Q: What does r²SCAN give for C on O's site next to La on Hf's site in monoclinic HfO2 (P21/c) (on the O site with 3 Hf neighbours at a mean 2.08 Å, net spin 2 μB at charge +1 and 1 μB at charge 0, in a metastable form at charge 0) (remark: it has rearranged away from the named sites; one charge is never the lowest (negative U); the host also self-traps holes; such values missed their lab check)?
A: The photoluminescence linewidth at 0 K for recombination of a valence-band hole with the defect in charge state 0 is 0.51 eV.

Task: estimate the ωB97X-D3(BJ) result for the encounter complex in the gas-phase protolytic reaction of ScBrF2 with HF yielding ScF3 and HBr (multiplicity = 1).
Answer: H–Br distance (bond formed in the reaction) 2.21 angstrom and Mayer bond order of the H–Br bond formed in the reaction 0.14